First-principles data

r²SCAN+rVV10 gives an N atom (in C4H13MoN2; bonded to 2 C and Mo; N-C 1.46 Å, N-Mo 1.90 Å) of the adsorbed product of the step O-Mo(NMe2)3* → O-MoH(NMe2)2* + MeN=CH2 (earlier: Mo(NMe2)4 binds at O-H and loses NMe2 as HNMe2) on α-cristobalite SiO2(101) surface with 4.9 single silanol groups per nm² (coverage 0.61 × 10¹⁴ cm⁻²) (remark: not fully relaxed in its magnetic state; the product may have lower forms) a height above the adsorbate-free surface's top heavy atom of 1.8 Å.
r²SCAN+rVV10 gives a Mo atom (bonded to 2 O and 2 Cl, and to 2 O of the surface) of intact adsorbed MoO2Cl2 on OH-terminated m-HfO2(-111) (terminal OH: 2.3 nm⁻², bridging OH: 2.3 nm⁻²) (coverage 0.76 × 10¹⁴ cm⁻²) a height above the adsorbate-free surface's top heavy atom of 0.9 Å.